Crystal; Symmetry; Theory; Remark; Result
ZrTiFe₂; P4/mmm; GGA-PBEsol; doubtful: the average over energy may be far from the value at the Fermi level itself, and can even change the other way; DOS within ~0.4 eV of E_F 0.628 states/eV per atom
Zr₃Co₃ZnHg₂; Amm2; r²SCAN; doubtful; Debye characteristic temperature from elastic data 296.4 K